Q: What does r2SCAN+rVV10 give for the reaction H* + H* → H2(g) (recombinative desorption) at the two atoms of one dimer (Si-H and Si-H) on otherwise clean Si(001)-2×1, with one C atom in the nearest like top site that isn't bonded to the site (2.36 nm² cell)?
A: The ΔE_ZPE of activation is -0.10 eV and the difference in zero-point energy between the separated products and the reactant state (products minus reactant) is -0.16 eV.

Task: estimate the r2SCAN+rVV10 result for the reaction Si-H* + MoO2Cl2 → Si-MoO2Cl* + HCl (ligand exchange on a hydrogen-ended surface) on Si(111) with each top-layer Si atom bearing one H (1.15 nm² supercell).
Answer: zero-point vibrational energy (ZPVE) correction to the barrier height, measured from the adsorbed state -0.09 eV, zero-point correction to E_TS, with the separated reactants as the zero of energy -0.08 eV, zero-point vibrational energy (ZPVE) correction to the adsorption energy of the reactant before it reacts 0.01 eV and change in zero-point energy from the separated reactants to the separated products -0.05 eV

Task: estimate the r2SCAN+rVV10 result for the reaction H* + H* → H2(g) (recombinative desorption) at the two atoms of one dimer (Si-H and Ge-H) on chlorine-passivated (2×1) reconstruction of the silicon (001) surface, outside the reaction site (2.36 nm² supercell) (remark: other bonds change too; the surface rearranged as it relaxed).
Answer: ΔE_ZPE of activation -0.09 eV and difference in zero-point energy between the separated products and the reactant state (products minus reactant) -0.15 eV

Task: estimate the r2SCAN+rVV10 result for the etch step *Al + *OH + HF(g) + HF(g) → *Al-F + HF(g) + H2O(g) (HF turning OH into H2O, with a second HF as the proton's relay) on amorphous Al2O3 with 7.2 OH per nm² (1.11 nm² cell) (remark: one patch of a glass that a learned potential made; other bonds change too; the surface is metastable, as it has a lower form).
Answer: ΔZPE of activation from the adsorbed state -0.03 eV and ZPVE correction to the pre-reaction co-adsorption energy of both molecules 0.18 eV

Task: estimate the r2SCAN+rVV10 result for the etch step *Al + *OH + HBr(g) → *Al-Br + H2O(g) (HBr turning OH into H2O) on AlN(0001) (top-layer Al sites: 75% Al-OH, 25% Al-H2O) (cell area 1.00 nm²) (remark: other bonds change too; the polar slab has an unscreened field; the saddle covers only a later part of the step; the saddle may be that of another motion; the surface is metastable, as it has a lower form).
Answer: zero-point correction to the activation barrier (from the start of the path) 0.02 eV and ZPE correction to E_TS (referenced to the separated reactants) 0.15 eV

Q: What does r2SCAN+rVV10 give for the etch step (*Ge)GeF3 + HF(g) → *GeH + GeF4(g) (HF breaking the last Ge-Ge back bond; once the site has reacted with 2 HF) on H/Ge(111) at a coverage of one H on every top-layer Ge atom (cell area 1.25 nm²) (remark: other bonds change too)?
A: The ZPE correction to E_a (adsorbed state → TS) is -0.15 eV and the ZPE correction to E_TS (referenced to the separated reactants) is -0.08 eV.

Task: estimate the r2SCAN+rVV10 result for the reaction O-Hf(C5H5)(NMe2)2* → O-Hf(C5H5)(NMeCH2)* + HNMe2 (hydrogen transfer between ligands; following O-H* + HfCp(NMe2)3 → O-Hf(C5H5)(NMe2)2* + HNMe2; the grafted Hf is bonded to one O of the surface) on SiO2(101) surface (α-cristobalite) bearing 4.9 OH/nm² as single silanols (1.63 nm² supercell).
Answer: ΔE_ZPE of activation -0.13 eV

Q: What does r2SCAN+rVV10 give for the etch step *NH2 + *NH → *N + NH3(g) (NH3 forming from NH2 and a neighbouring NH; once the site has reacted with 3 HF) on pristine GaN(10-10) (cell area 0.99 nm²) (remark: the initial surface may have a lower form)?
A: The zero-point correction to the activation barrier is -0.18 eV and the zero-point correction to the reaction energy (to the separated products) is -0.17 eV.

Q: What does r2SCAN+rVV10 give for the etch step (*N)2(*NH)SiF + NH3(g) → (*N)2SiF(NH2)···*NH2 (NH3 adding across the Si-N back bond (to *NH)) on β-Si3N4(0001) slab capped with 6.0 NH2/nm² and 6.0 NH/nm² (cell area 1.50 nm²)?
A: The ZPE correction to E_a (adsorbed state → TS) is -0.07 eV, the ZPE correction to E_TS (referenced to the separated reactants) is -0.02 eV, the zero-point vibrational energy (ZPVE) correction to the pre-reaction adsorption energy is 0.05 eV and the ZPE correction to the reaction energy (separated reactants → product) is 0.13 eV.

Task: estimate the r2SCAN+rVV10 result for the ligand transfer F* + SiCl4 → Cl* + SiFCl3, which hands Cl to a top Al atom (originally bonded to 6 F; already with 2 Cl in place of as many F) on α-AlF3(01-12) at its sixfold-coordinated site (1.92 nm² supercell) (remark: the saddle covers only part of the step).
Answer: ΔZPE of activation from the adsorbed state -0.02 eV and ZPE(TS) − ZPE(separated reactants) -0.02 eV

Q: What does r2SCAN+rVV10 give for the reaction O-H* + HfCl4 → O-HfCl3* + HCl (first ligand exchange) on hydroxylated monoclinic ZrO2(001) with 7.5 bridging OH/nm² (1.07 nm² supercell) (remark: the saddle covers only a later part of the step)?
A: The zero-point vibrational energy (ZPVE) correction to the barrier height, measured from the adsorbed state is -0.12 eV and the zero-point correction to E_TS, with the separated reactants as the zero of energy is -0.09 eV.

Task: estimate the r2SCAN+rVV10 result for the reaction NH3(g) → NH2* + H* (dissociative adsorption; NH2 goes to the Ga atom and H to the N atom) at two bonded surface atoms (bare Ga and bare N) on adsorbate-free GaN(10-10) with one In incorporated in the top layer at the closest like site not bonded to the reaction center (1.32 nm² supercell) (remark: the adsorbed state is at another site).
Answer: zero-point vibrational energy (ZPVE) correction to the barrier height, measured from the adsorbed state -0.14 eV and zero-point vibrational energy (ZPVE) correction to the adsorption energy of the reactant before it reacts 0.11 eV

Task: estimate the r2SCAN+rVV10 result for the reaction SiH2Cl* → SiH2* + Cl* (further dissociation; following SiH2Cl2 → SiH2Cl* + Cl*; the grafted Si is bonded to three Mo of the surface) on adsorbate-free Mo(110) (1.12 nm² supercell).
Answer: ΔE_ZPE of activation 0.00 eV and ZPE contribution to the reaction energy ΔE 0.00 eV

Q: What does r2SCAN+rVV10 give for the reaction Te (adatom) + P (top layer) → Te (top layer) + P (adatom) (an adatom's exchange into the top layer) on clean GaP (110) (1.25 nm² supercell)?
A: The ΔE_ZPE of activation is -0.03 eV and the ZPE contribution to the reaction energy ΔE is -0.01 eV.

Q: What does r2SCAN+rVV10 give for the reaction Zn (adatom) + Al (top layer) → Zn (top layer) + Al (adatom) (an adatom's exchange into the top layer) on clean AlN(11-20) (1.07 nm² cell)?
A: The ΔE_ZPE of activation is -0.04 eV and the ZPE contribution to the reaction energy ΔE is -0.03 eV.

Task: estimate the r2SCAN+rVV10 result for the etch step *Nb + *Cl → NbCl(g) (the Nb is an adatom, and takes Cl from the terrace) on (110) surface of niobium carrying 0.8 Cl per nm² on the terrace (1.23 nm² supercell) (remark: the saddle may be that of another motion).
Answer: ZPE correction to E_a -0.01 eV

Task: estimate the r2SCAN+rVV10 result for the reaction SiH2Cl2(g) → SiH2Cl* + Cl* (dissociative adsorption; SiH2Cl goes to the Si atom and Cl to the Ga atom) at the two atoms of one dimer (bare Si and bare Ga) on hydrogen-passivated (2×1) reconstruction of the silicon (001) surface, outside the reaction site (2.36 nm² supercell).
Answer: zero-point vibrational energy (ZPVE) correction to the barrier height, measured from the adsorbed state -0.02 eV, zero-point correction to E_TS, with the separated reactants as the zero of energy 0.00 eV, zero-point vibrational energy (ZPVE) correction to the adsorption energy of the reactant before it reacts 0.02 eV and zero-point energy correction to the reaction energy from the separated reactants to the product -0.01 eV

Q: What does r2SCAN+rVV10 give for the reaction H* + H* → H2(g) (recombinative desorption) at neighbouring atoms of two dimers in one row (Si-H and Si-H) on otherwise clean Si(001)-2×1, with one Sb atom as the first atom's partner in its dimer (2.36 nm² cell) (remark: a bare dimer is flat rather than buckled in some state)?
A: The ΔE_ZPE of activation is -0.10 eV and the difference in zero-point energy between the separated products and the reactant state (products minus reactant) is -0.16 eV.

Q: What does r2SCAN+rVV10 give for the etch step *IrO + *O → IrO2(g) (the Ir is an adatom, and takes O from the terrace) on (111) surface of iridium carrying 1.0 O per nm² on the terrace (1.02 nm² supercell)?
A: The ZPE correction to E_a is -0.02 eV.

Task: estimate the r2SCAN+rVV10 result for the etch step HCl(g) → Cl (on 1 Al) + H (on 3 Al) (HCl breaking its H-Cl bond) on adsorbate-free Al(111) (1.10 nm² supercell).
Answer: ΔZPE of activation from the adsorbed state -0.10 eV, ZPE(TS) − ZPE(separated reactants) -0.10 eV, ΔZPE_ads (before reaction) 0.01 eV and zero-point energy correction to the reaction energy, from separated reactants to product 0.00 eV

Q: What does r2SCAN+rVV10 give for the reaction Mg(C5H5)2(g) + H* → MgC5H5* + C5H6(g) (exchange with a surface group; the molecule's C atom bonds to the surface group's H atom, and the rest of the molecule stays on the surface) at a surface In atom on hydrogen-terminated InN(0001) surface (75% H coverage of the top-layer atoms, lateral cell area 1.30 nm²)?
A: The zero-point correction to the activation barrier (from an intermediate) is -0.06 eV, the zero-point correction to E_TS, with the separated reactants as the zero of energy is -0.04 eV, the zero-point vibrational energy (ZPVE) correction to the adsorption energy of the reactant before it reacts is 0.03 eV and the change in zero-point energy from the separated reactants to the separated products is 0.08 eV.

Q: What does r2SCAN+rVV10 give for the etch step CH3F(g) → CH3 (on 1 O) + F (on 2 Zn) (CH3F breaking its C-F bond) on bare wz-ZnO(10-10) slab (cell area 1.34 nm²)?
A: The ZPE correction to E_a (adsorbed state → TS) is -0.06 eV, the ZPE correction to E_TS (referenced to the separated reactants) is -0.03 eV, the zero-point vibrational energy (ZPVE) correction to the pre-reaction adsorption energy is 0.03 eV and the ZPE correction to the reaction energy (separated reactants → product) is 0.04 eV.

Q: What does r2SCAN+rVV10 give for the etch step SOCl2(g) → Cl (on 3 Mo) + SOCl (near the surface, with no covalent bond to it) (SOCl2 breaking its S-Cl bond) on monolayer MoS2, with one top S in 16 missing (cell area 1.40 nm²)?
A: The ZPE correction to E_a (adsorbed state → TS) is -0.02 eV, the ZPE correction to E_TS (referenced to the separated reactants) is -0.01 eV and the zero-point vibrational energy (ZPVE) correction to the pre-reaction adsorption energy is 0.01 eV.